Calculated properties

Crystal, System, Functional, Remark, Result
β-Ga₂O₃, "O interstitial next to Ga-site Sn, charge 0, spin 1/2, on the Ga site with 6 O at a mean 2.00 Å, about C1 symmetry, nucleus: Ga with 5 O at 1.86 to 2.01 Å, 2.01 Å from the atom with the most spin", r2SCAN on HSE06 geometries, this charge is never the stable one, quadrupole coupling eQVzz/h of ⁶⁹Ga 19.4 MHz; net spin on the atom (in its Voronoi cell) -0.009 electrons
GaN, "Ga-site Ag, charge -1, spin 1/2, about C3v symmetry, nucleus: Ga with 4 N at 1.92 to 1.96 Å, 1.92 Å from the atom with the most spin, mean of 3 alike", HSE06, -, quadrupole coupling eQVzz/h of ⁶⁹Ga 9.01 MHz; field-gradient asymmetry η 0.49; net spin on the atom (in its Voronoi cell) -0.002 electrons; net s spin on the atom (in its PAW sphere) -0.003 electrons; net p spin on the atom (in its PAW sphere) -0.005 electrons; net d spin on the atom (in its PAW sphere) 0.005 electrons